At the PBEsol level, diffusion of the pair of substitutional S and a vacancy on Sc sites along the Σ5 (210)[001] symmetric tilt grain boundary in L12 Al3Sc (remark: not checked against measurements) shows a segregation energy from the same defect in bulk Al3Sc (negative if bound) of -1.31 eV.